DFT results

compound	system	method	remark	theoretical mean energy of the second-lowest majority-spin impurity band in the gap (above the valence band edge) [eV]	theoretical bottom of the second-lowest majority-spin impurity band in the gap (above the valence band edge) [eV]	theoretical top of the second-lowest majority-spin impurity band in the gap (above the valence band edge) [eV]	filling of the second-lowest majority-spin impurity band in the gap [%]	share on W of the second-lowest majority-spin impurity band in the gap [%]	share on W's neighbors of the second-lowest majority-spin impurity band in the gap [%]
W_Ge-doped rutile-type GeO$_2$ (P42/mnm) at 6.25% Ge-site occupancy (2.2×10^21 cm^-3)	periodic array of neutral dopants, at the undoped r2SCAN lattice, site symmetry mmm, no spin-orbit coupling	TASK on r2SCAN geometries	not checked against measurements; another form is close in energy, and other methods may prefer it	3.10	3.01	3.16	100	70	20